Calculated properties

With scalar-relativistic CCSD(T), we obtain for an isolated pair of neutral As and Hf atoms (lowest electronic state found, classical scattering by the repulsive part of the potential, by centre-of-mass energy) (remark: not checked against measurements; less sure, as one determinant describes the pair poorly) a diffusion cross section at 100 eV of 4.67 Å², a diffusion cross section at 300 eV of 2.97 Å² and a diffusion cross section at 1000 eV of 1.68 Å².
Calculations on an isolated neutral He–Ge atom pair (vs. E_cm, classical scattering on the repulsive part of V(r), lowest state found) with scalar-relativistic ωB97M-V (remark: not checked against measurements) yield a diffusion cross section at 100 eV of 1.35 Å², a diffusion cross section at 300 eV of 0.635 Å², a diffusion cross section at 1000 eV of 0.240 Å² and a diffusion cross section at 3000 eV of 0.0872 Å².
With scalar-relativistic MP2, we obtain for an isolated neutral Sb–Bi atom pair (vs. E_cm, classical scattering on the repulsive part of V(r), lowest state found) (remark: not checked against measurements) a diffusion cross section at 100 eV of 6.08 Å² and a diffusion cross section at 300 eV of 4.03 Å².
Calculations on an isolated neutral Nb–Sb atom pair (vs. E_cm, classical scattering on the repulsive part of V(r), lowest state found) with scalar-relativistic ωB97M-V (remark: not checked against measurements) yield a diffusion cross section at 100 eV of 5.47 Å², a diffusion cross section at 300 eV of 3.41 Å², a diffusion cross section at 1000 eV of 1.88 Å² and a diffusion cross section at 3000 eV of 1.02 Å².
With scalar-relativistic LDA, we obtain for an isolated neutral Br–Sr atom pair (vs. E_cm, classical scattering on the repulsive part of V(r), lowest state found) (remark: not checked against measurements) a diffusion cross section at 100 eV of 4.92 Å², a diffusion cross section at 300 eV of 2.92 Å², a diffusion cross section at 1000 eV of 1.51 Å² and a diffusion cross section at 3000 eV of 0.796 Å².
Calculations on an isolated neutral Nb–La atom pair (vs. E_cm, classical scattering on the repulsive part of V(r), lowest state found) with scalar-relativistic MP2 (remark: not checked against measurements; less sure, as one determinant describes the pair poorly; far from CCSD(T), as second order isn't enough) yield a diffusion cross section at 100 eV of 5.37 Å², a diffusion cross section at 300 eV of 3.50 Å², a diffusion cross section at 1000 eV of 1.94 Å² and a diffusion cross section at 3000 eV of 1.05 Å².
Calculations on an isolated pair of neutral Al and Cu atoms (lowest electronic state found, classical scattering by the repulsive part of the potential, by centre-of-mass energy) with scalar-relativistic CCSD(T) (remark: not checked against measurements) yield a diffusion cross section at 100 eV of 2.84 Å², a diffusion cross section at 300 eV of 1.72 Å², a diffusion cross section at 1000 eV of 0.843 Å² and a diffusion cross section at 3000 eV of 0.389 Å².
With scalar-relativistic MP2, we obtain for an isolated neutral Ca–Zn atom pair (vs. E_cm, classical scattering on the repulsive part of V(r), lowest state found) (remark: not checked against measurements; less sure, as one determinant describes the pair poorly) a diffusion cross section at 100 eV of 3.48 Å², a diffusion cross section at 300 eV of 2.01 Å², a diffusion cross section at 1000 eV of 1.04 Å² and a diffusion cross section at 3000 eV of 0.520 Å².
Calculations on an isolated neutral Zr–Rh atom pair (vs. E_cm, classical scattering on the repulsive part of V(r), lowest state found) with scalar-relativistic LDA (remark: not checked against measurements) yield a diffusion cross section at 100 eV of 4.36 Å², a diffusion cross section at 300 eV of 2.96 Å², a diffusion cross section at 1000 eV of 1.75 Å² and a diffusion cross section at 3000 eV of 0.926 Å².
Calculations on an isolated neutral H–Ga atom pair (vs. E_cm, classical scattering on the repulsive part of V(r), lowest state found) with scalar-relativistic r2SCAN (remark: not checked against measurements) yield a diffusion cross section at 100 eV of 0.805 Å², a diffusion cross section at 300 eV of 0.358 Å², a diffusion cross section at 1000 eV of 0.130 Å² and a diffusion cross section at 3000 eV of 0.0403 Å².
Calculations on an isolated neutral He–Cs atom pair (vs. E_cm, classical scattering on the repulsive part of V(r), lowest state found) with scalar-relativistic PBE0 (remark: not checked against measurements) yield a diffusion cross section at 100 eV of 2.06 Å², a diffusion cross section at 300 eV of 1.01 Å², a diffusion cross section at 1000 eV of 0.392 Å² and a diffusion cross section at 3000 eV of 0.146 Å².
With scalar-relativistic MP2, we obtain for an isolated pair of neutral Cd and W atoms (lowest electronic state found, classical scattering by the repulsive part of the potential, by centre-of-mass energy) (remark: not checked against measurements) a diffusion cross section at 100 eV of 5.35 Å² and a diffusion cross section at 300 eV of 3.45 Å².
With scalar-relativistic CCSD(T), we obtain for an isolated neutral As–Ag atom pair (vs. E_cm, classical scattering on the repulsive part of V(r), lowest state found) (remark: not checked against measurements) a diffusion cross section at 100 eV of 4.46 Å² and a diffusion cross section at 300 eV of 2.91 Å².
Calculations on an isolated pair of neutral V and Zr atoms (lowest electronic state found, classical scattering by the repulsive part of the potential, by centre-of-mass energy) with scalar-relativistic MP2 (remark: not checked against measurements; less sure, as one determinant describes the pair poorly; far from CCSD(T), as second order isn't enough) yield a diffusion cross section at 100 eV of 3.67 Å², a diffusion cross section at 300 eV of 2.38 Å², a diffusion cross section at 1000 eV of 1.32 Å² and a diffusion cross section at 3000 eV of 0.660 Å².
Calculations on an isolated neutral Na–Re atom pair (vs. E_cm, classical scattering on the repulsive part of V(r), lowest state found) with scalar-relativistic ωB97M-V (remark: not checked against measurements) yield a diffusion cross section at 100 eV of 3.64 Å², a diffusion cross section at 300 eV of 2.14 Å², a diffusion cross section at 1000 eV of 1.10 Å² and a diffusion cross section at 3000 eV of 0.553 Å².
With scalar-relativistic LDA, we obtain for an isolated neutral Fe–Pd atom pair (vs. E_cm, classical scattering on the repulsive part of V(r), lowest state found) (remark: not checked against measurements) a diffusion cross section at 100 eV of 3.79 Å², a diffusion cross section at 300 eV of 2.42 Å², a diffusion cross section at 1000 eV of 1.37 Å² and a diffusion cross section at 3000 eV of 0.744 Å².